Q: What does RPBE on rescaled r2SCAN geometries give for a free-standing 1.43 nm thick (112) film of Pt2Si in I4/mmm (7 atomic layers, 300 K, current along [11-1]) (remark: not checked against measurements)?
A: The ballistic conductance per width (Fermi level shifted by -0.2 eV) is 10.5 G₀/nm, the ballistic conductance per width (Fermi level shifted by -0.1 eV) is 10.1 G₀/nm, the ballistic conductance per width (Fermi level shifted by +0.1 eV) is 12.3 G₀/nm and the ballistic conductance per width (Fermi level shifted by +0.2 eV) is 13.1 G₀/nm.